First-principles data

## AsCd₂Na₃O₆ (C2/m, No. 12), Mo substituting for As (Mo_{As})
r2SCAN with HSE06 band edges results
remark: further charges may be stable
number of unpaired electrons (q = +1): 0.00
number of unpaired electrons (q = 0): 1

## OSZn₂ (I-42d, No. 122), N substituting for S (N_{S})
r2SCAN with HSE06 band edges results
number of unpaired electrons (q = +2): 1
number of unpaired electrons (q = +1): 0.00
number of unpaired electrons (q = 0): 1
number of unpaired electrons (q = -1): 0.00

## Mg4TeSe2S (P-4m2), Li on Mg's site, site 2g at 0 0.5 0.15
r2SCAN+rVV10 with HSE06 band edges results
remark: further charges may be stable
number of unpaired electrons (q = 0): 1
number of unpaired electrons (q = -1): 0.00

## C₁₅H₁₅NO₈ (P-1, No. 2), missing N atom (v_{N})
r2SCAN+rVV10 with HSE06 band edges results
number of unpaired electrons (q = 0): 1
number of unpaired electrons (q = -1): 0.00